{"compound": "KLiZnTe2 (potassium lithium zinc telluride)", "space_group": "P3m1, trigonal", "method": "r2SCAN", "wavenumber of the lowest-lying optical phonon at the Brillouin zone centre (negative if imaginary) [cm^-1]": 52.76}
{"compound": "GaVO4 (gallium vanadium oxide)", "space_group": "I-4, tetragonal", "system": "at 6 gigapascals", "method": "GAM", "theoretical minimum direct band gap [eV]": 3.024}